DFT results

r2SCAN meta-GGA predicts that a B_Si substituent at a Si dangling-bond site with three N back-bonds near the Si₃N₄/polar-Al₀.₂₅Ga₀.₇₅N interfaces (5.1 Å into the amorphous Si3N4 from interface 2, the N face, (000-1), of Al0.25Ga0.75N against Si3N4) (remark: one site in one model; not checked against measurements) has a passivation reaction energy (negative if exothermic) exchanging atoms with α-rhombohedral B and Si (Fermi level at mid-gap of Al0.25Ga0.75N) of -1.35 eV.